When HBr on an unpassivated Si(100) wafer surface, p(2×2) with buckled dimers (coverage 0.85 per nm², reacted: split into Br (on Si) and H (on Si), 1 Br-H bond opened) is calculated with ωB97M-V//r2SCAN+rVV10 (remark: the same calculation in r2SCAN+rVV10 missed its lab check), the reaction energy for chemisorption from the gas, with reaction at the surface (negative = exothermic) is -3.10 eV.
We ran ωB97M-V//r2SCAN+rVV10 on InMe3 adsorbed on fluorinated monoclinic HfO2(-111), with 18.3 F per nm² (coverage 0.76 per nm², reacted: split into InC2H6 (on F) and CH3 (on Hf), 1 In-C bond opened) (remark: not checked against measurements; the surface is metastable, as it has a lower form; other products may be lower) and found that its reaction energy for chemisorption from the gas, with reaction at the surface (negative = exothermic) is -1.34 eV.
We ran rev-vdW-DF2//r2SCAN+rVV10 on Sn(NMe2)4 adsorbed on amorphous SiO2 with 4.1 OH per nm² (coverage 0.69 per nm², reacted: SnC8H25N4 (with H from the surface, on O)) (remark: the same calculation in r2SCAN+rVV10 missed its lab check; one small patch, and a learned potential made the glass; the surface is metastable, as it has a lower form; other products may be lower) and found that its reaction energy for chemisorption from the gas, with reaction at the surface (negative = exothermic) is -1.97 eV.
When Si(nPr)Cl3 adsorbed on Mo(110), with half a layer of O in threefold hollows (2×1) (coverage 0.89 per nm², reacted: split into SiC3H7Cl2 (on O) and Cl (on Mo), 1 Si-Cl bond opened) is calculated with r2SCAN+rVV10 (remark: not checked against measurements; other products may be lower), the reaction energy for chemisorption from the gas, with reaction at the surface (negative = exothermic) is -2.31 eV.
We ran r2SCAN+rVV10 on adsorbed H2 on bare Ru(0001) (coverage 0.99 per nm², reacted: split into 2 × H (on Ru), 1 H-H bond opened) (remark: this method missed its lab check; other products may be lower) and found that its reaction energy for chemisorption from the gas, with reaction at the surface (negative = exothermic) is -1.41 eV.
When C2H2/H/Si0.5Ge0.5(100)-(2×1) with 1 ML H, i.e. one H per surface dimer atom (coverage 0.82 per nm², reacted: 1 of its C on 1 Ge, 1 of its C on 1 Si, inserted into a surface bond, and in the surface 1 Ge-Si bond opened) is calculated with rev-vdW-DF2//r2SCAN+rVV10 (remark: not checked against measurements; one random arrangement of the alloy; other products may be lower), the reaction energy for chemisorption from the gas, with reaction at the surface (negative = exothermic) is -1.81 eV.
When HBr adsorbed on bare α-Al2O3(0001) (coverage 0.73 per nm², reacted: split into Br (on Al) and H (on O), 1 Br-H bond opened) is calculated with HSE06-D3//r2SCAN+rVV10 (remark: not checked against measurements), the reaction energy for chemisorption from the gas, with reaction at the surface (negative = exothermic) is -2.31 eV.
We ran r2SCAN+rVV10 on SiH2(NEt2)2 adsorbed on TiN(111), with a full layer of O in the places of the next N (coverage 0.68 per nm², reacted: its Si on 1 O, rearranged, and in the adsorbate 1 Si-H bond opened and 1 N-H bond formed) (remark: not checked against measurements; an idealized termination; other products may be lower) and found that its reaction energy for chemisorption from the gas, with reaction at the surface (negative = exothermic) is -2.49 eV.
We ran RPBE-D3//r2SCAN+rVV10 on Si(OEt)4 adsorbed on bare anatase TiO2(101) (coverage 0.52 per nm², reacted: split into SiC6H15O3 (on O and Ti) and C2H5O (on Ti), 1 Si-O bond opened) (remark: not checked against measurements; other products may be lower) and found that its reaction energy for chemisorption from the gas, with reaction at the surface (negative = exothermic) is -1.97 eV.
We ran RPBE-D3//r2SCAN+rVV10 on AlMe2Cl adsorbed on bare β-Si3N4(0001) (coverage 0.67 per nm², reacted: split into Al (on N), 2 × CH3 (on Si) and Cl (on Si), 2 Al-C and 1 Al-Cl bonds opened) (remark: not checked against measurements; counts from the monomer, though the vapour can be largely dimers; the surface is metastable, as it has a lower form; other products may be lower) and found that its reaction energy for chemisorption from the gas, with reaction at the surface (negative = exothermic) is -6.27 eV.
When Zn(C2H5)2 on bare W(110) (coverage 0.88 per nm², reacted: split into ZnC2H5 (on W) and C2H5 (on W), 1 Zn-C bond opened) is calculated with vdW-DF2 (remark: the same calculation in r2SCAN+rVV10 missed its lab check; other products may be lower), the reaction energy for chemisorption from the gas, with reaction at the surface (negative = exothermic) is -1.65 eV.
We ran r2SCAN+rVV10 on PH3 on Ir(111) precovered with 0.25 ML O in fcc sites, (2×2) cell (coverage 0.98 per nm², reacted: split into PH (on Ir and O), OH (with O from the surface, unbound) and H (on Ir), 2 P-H bonds opened) (remark: not checked against measurements; other products may be lower) and found that its reaction energy for chemisorption from the gas, with reaction at the surface (negative = exothermic) is -3.59 eV.